clean CoSi<sub>2</sub>(111) surface with Si–Co–Si trilayer termination, surface Co atom (bonded to 7 Si, and to 2 C of the adsorbate; 0.6 Å below the adsorbate-free surface's top heavy atom) beside intact adsorbed C2H2, adsorbed at an areal density of 0.91/nm²; RPBE ΔSCF on r2SCAN+rVV10 geometries (remark: its lab check passed, but had no case like this); XPS chemical shift of Co 2p3/2 from the substrate component: -0.04 eV
bare Co(0001), surface Co atom (bonded to 9 Co, and to 2 C of the adsorbate; 0.1 Å above the adsorbate-free surface's top heavy atom) beside intact adsorbed aniline, coverage 1.19 per nm²; RPBE ΔSCF on r2SCAN+rVV10 geometries (remark: its lab check passed, but had no case like this; about the mean of a spin-split line); XPS chemical shift of Co 2p3/2 from the substrate component: -0.13 eV